Pb8S2Se3Te3 [Pm] by DFT-PBE -> energy of formation -0.40 eV/atom
Zn2CaN2 [P-3m1] by PET-OMAD-S (machine-learned potential) -> energy of formation -0.51 eV/atom